Q: What does DFT (r2SCAN) give for a Zn atom (with a share of the trapped electrons; neighbours O at 1.94, 2.06 and 2.15 Å; nearest metal Ga at 2.44 Å; 1.74 Å from the defect) at an O vacancy (charge 0; the missing O was bonded to 1 In, 1 Ga and 2 Zn; nearest metals Zn at 1.7 Å, Ga at 1.8 Å, Zn at 2.3 Å, In at 2.4 Å and Zn at 2.9 Å) in amorphous InGaZnO4 (cooled at 3 K/ps) (remark: a learned potential made the glass)?
A: The s-electron gain inside the atomic sphere vs. the same atom with no defect is 0.07.

Task: estimate the DFT (r2SCAN) result for a Zn atom (with a share of the trapped electrons; neighbours O at 1.94, 1.96 and 2.12 Å; nearest metal In at 2.57 Å; 2.65 Å from the defect) at interstitial H (charge -1; as a hydroxyl; nearest metals Ga at 2.5 Å, Ga at 2.6 Å, Zn at 2.6 Å, In at 2.8 Å and Ga at 2.8 Å) in amorphous In-Ga-Zn oxide (In:Ga:Zn = 1:2:1) (remark: a learned potential made the glass; it may ionize in a larger cell; metals trap two of the electrons, and in HSE06 such forms are almost never as stable as charge +1).
Answer: s-electron gain inside the atomic sphere vs. the same atom with no defect 0.06

Task: estimate the DFT (r2SCAN) result for a Ga atom (with a share of the trapped electrons; neighbours O at 1.90, 1.93, 2.05 and 2.19 Å; nearest metal Ga at 2.36 Å; 1.92 Å from the defect) at an O vacancy holding one H (charge -1; as H on metal; the missing O was bonded to 3 Ga; nearest metals Ga at 1.7 Å, Ga at 1.9 Å, Ga at 2.2 Å, Ga at 2.7 Å and Ga at 3.2 Å) in amorphous Ga2O3 (remark: a learned potential made the glass; metals trap two of the electrons, and in HSE06 such forms are almost never as stable as charge +1).
Answer: s-electron gain inside the atomic sphere vs. the same atom with no defect 0.13

Q: What does DFT (r2SCAN) give for a Ga atom (with a share of the trapped electrons; neighbours O at 1.86, 1.89 and 1.90 Å; nearest metal In at 2.69 Å; 1.5 Å from the defect) at an O vacancy (charge 0; the missing O was bonded to 1 In, 1 Ga and 1 Zn; nearest metals Ga at 1.5 Å, In at 1.7 Å, Zn at 2.3 Å, In at 3.2 Å and Zn at 3.4 Å) in amorphous phase of In-Ga-Zn-O with 4:2:3 cation stoichiometry (remark: a learned potential made the glass)?
A: The s-electron gain inside the atomic sphere vs. the same atom with no defect is 0.07.